Calculated properties

| Crystal | Symmetry | System | Theory | Remark | ΔEf [eV] |
|---|---|---|---|---|---|
| V2Ru3Ir3 | No. 6 | neutral antisite vanadium on the ruthenium sublattice (site 1 of 3), 32-atom cell, chemical potentials of the pure elements | r²SCAN+SOC | - | -0.60 |
| CdZnO2 | Cm | neutral Cd vacancy (site 2 of 4), 32-atom cell, from the pure elements | PBEsol | - | 4.60 |
| Zr2TiSe6 | No. 164 | neutral point defect H_i, 36-atom cell, chemical potentials of the pure elements | LDA | doubtful: it includes the strain energy of another functional's geometry | 1.86 |
| CrNi2 | No. 139 | neutral point defect Ni_Cr, 27-atom cell, Ni-rich growth conditions | r²SCAN+rVV10 | doubtful: it includes the strain energy of another functional's geometry | 0.41 |
| LiScC2O6 | No. 148 | neutral point defect v_O, 30-atom cell, chemical potentials of the pure elements | MACE-MPA-0 (machine-learned potential) | - | 5.10 |
| YZnSbO | No. 129 | neutral point defect Sb_i, 32-atom cell, chemical potentials of the pure elements | SevenNet-0 (machine-learned potential) | - | 1.77 |
| Pb2Sn4S3Se3 | No. 156 | neutral point defect v_S (site 2 of 3), 36-atom cell, chemical potentials of the pure elements | PBEsol | - | 2.05 |
| TiMo7 | No. 166 | neutral point defect Ti_Mo (site 2 of 3), 32-atom cell, Ti-rich growth conditions | r²SCAN+rVV10 | - | -0.39 |
| La3RhIn3Si2 | No. 157 | neutral point defect v_Si, 27-atom cell, chemical potentials of the pure elements | HSE06 | doubtful: it includes the strain energy of another functional's geometry | 1.65 |
| Hf4CuZn3 | P4/mmm | neutral Zn vacancy (site 1 of 2), 32-atom cell, from the pure elements | MACE-MPA-0 (machine-learned potential) | - | 1.72 |
| EuGaGe | No. 194 | neutral point defect v_Ga, 36-atom cell, chemical potentials of the pure elements | PBEsol | - | 0.96 |
| Ba2Rh3IrSn4 | P-4m2 | neutral Ir interstitial, 30-atom cell, from the pure elements | r²SCAN+SOC | doubtful: it includes the strain energy of another functional's geometry | 1.75 |
| BaRh6Ge4 | No. 187 | neutral point defect B_i, 33-atom cell, chemical potentials of the pure elements | LDA | doubtful: it includes the strain energy of another functional's geometry | 0.45 |
| Ti5TaSb2 | P-4m2 | neutral Ta-on-Sb antisite, 32-atom cell, from the pure elements | HSE06 | doubtful: it includes the strain energy of another functional's geometry | 0.97 |
| Au4Zn3In | No. 123 | neutral point defect v_Zn (site 1 of 3), 32-atom cell, chemical potentials of the pure elements | HSE06 | doubtful: it includes the strain energy of another functional's geometry | 0.52 |
| Ga3AlN3P | No. 156 | neutral point defect v_Ga (site 4 of 6), 48-atom cell, chemical potentials of the pure elements | r2SCAN | - | 5.85 |
| Ba6IrPtAu2 | No. 146 | neutral point defect v_Ba (site 1 of 2), 30-atom cell, chemical potentials of the pure elements | PET-OMAD-S (machine-learned potential) | - | 2.21 |
| Cs4SSe | R-3m | neutral S vacancy, 24-atom cell, from the pure elements | PBEsol | - | 3.76 |
| Pb6S2Se3Te | No. 164 | neutral point defect v_Se (site 1 of 2), 48-atom cell, chemical potentials of the pure elements | PBEsol | - | 2.10 |
| HfRh2Ga | No. 139 | neutral point defect v_Hf, 32-atom cell, chemical potentials of the pure elements | PET-OMat-S (machine-learned potential) | - | 3.26 |
| NiRe2O8 | No. 164 | neutral point defect v_O (1-fold site), 33-atom cell, chemical potentials of the pure elements | r²SCAN+rVV10 | doubtful | 3.89 |
| Hf4Nb2C3N3 | No. 10 | neutral point defect C_i, 24-atom cell, chemical potentials of the pure elements | HSE06 | doubtful: it includes the strain energy of another functional's geometry | 5.51 |
| Sr5MgZn2 | No. 69 | neutral point defect v_Mg, 32-atom cell, chemical potentials of the pure elements | r²SCAN+SOC | doubtful: it includes the strain energy of another functional's geometry | 0.47 |
| ZrTiSn2Se8 | P3m1 | neutral Sn vacancy (site 2 of 2), 48-atom cell, from the pure elements | r²SCAN+D3(BJ) | - | 4.79 |